Simulation summary

With dielectric-dependent r2SCAN hybrid on r2SCAN geometries, we obtain for W on Si's site at the C core of the basal 90° Shockley partial in SiC (P63mc) (4H polytype, Burgers vector 1/3⟨1-100⟩, line along ⟨11-20⟩, glide plane (0001), core structure: glide set, with the double-period reconstruction, one defect per 12.3 Å of line) (remark: the same calculation in r2SCAN missed its lab check in Si) a dislocation binding energy with the Fermi level at the middle of the band gap, positive if attractive, defect charge +1 in the bulk and 0 at the dislocation core of 2.16 eV.
With r2SCAN, we obtain for Ga interstitial at the 90° Shockley partial dislocation in silicon (Si) (Fd-3m) (Burgers vector 1/6⟨112⟩, line along ⟨110⟩, glide plane (111), core structure: glide set, with the double-period reconstruction, one defect per 15.4 Å of line) (remark: this method missed its lab check) a defect–dislocation interaction energy at defect charge q = +1, with attraction counted as positive of 1.21 eV.